Computed values

crystal, symmetry, case, theory, result
Sn5Te4, P3m1, -, r2SCAN+rVV10, D_calc 6.34 g/cm³; energy relative to the most stable decomposition products 12 meV atom⁻¹; cohesive energy per atom 3.28 eV/atom; total DOS at the Fermi energy 0.03 per eV per atom
Zr-Au-Tl compound ZrAuTl, P4/nmm, -, r2SCAN, average volume per atom 22.1 Å³/atom
MnAuSi2, P21/m, -, r2SCAN, average volume per atom 15.2 Å³/atom
Ge2WO5, P-1, -, r2SCAN, formation energy per atom -1.77 eV/atom
Ca-Lu-Mn-Al compound Ca₄Lu₂Mn₃Al₉, C2, (110) slab, r2SCAN, surface formation energy 1.16 J/m2
Sc-Co-Pt compound ScCo₂Pt, R-3m, -, r2SCAN, D_calc 10.12 g/cm³; energy relative to the most stable decomposition products 173 meV atom⁻¹; cohesive energy per atom 5.28 eV/atom; total DOS at the Fermi energy 0.45 per eV per atom
Y2Mn3P4, P21/m, -, r2SCAN+rVV10, D_calc 4.27 g/cm³; energy relative to the most stable decomposition products 73 meV atom⁻¹; cohesive energy per atom 4.79 eV/atom
iron molybdenum oxide Fe₃MoO₆, P-1, -, r2SCAN+U, modulus of elasticity in shear 79 GPa; E 210 GPa
CuNbO3, R3c, -, r2SCAN+U+rVV10, formation energy per atom -2.21 eV/atom
barium manganese scandium sulfide BaMnSc₂S₅, P2₁/m, -, r2SCAN, formation energy per atom -2.01 eV/atom
Mg-Cu-Sn compound Mg₂CuSn, F-43m, (311) slab, r2SCAN+rVV10, surface formation energy 0.12 J/m2
LaSbSiZn, P2₁, -, r2SCAN+rVV10, D_calc 6.11 g/cm³; energy relative to the most stable decomposition products 119 meV atom⁻¹; cohesive energy per atom 4.04 eV/atom; total DOS at the Fermi energy 0.07 per eV per atom
F₂NbTe, P2₁/m, -, r2SCAN+rVV10, D_calc 6.11 g/cm³; energy relative to the most stable decomposition products 32 meV atom⁻¹; cohesive energy per atom 4.98 eV/atom; total DOS at the Fermi energy 0.23 per eV per atom
lithium silver fluoride Li₂AgF₆, P2₁/c, -, r2SCAN, D_calc 3.76 g/cm³; energy relative to the most stable decomposition products 13 meV atom⁻¹; cohesive energy per atom 3.22 eV/atom
MgSi2B12, Cmc21, -, r2SCAN, K0 172 GPa
magnesium neptunium titanium oxide MgNpTiO₆, P-31c, -, r2SCAN, formation energy per atom -3.08 eV/atom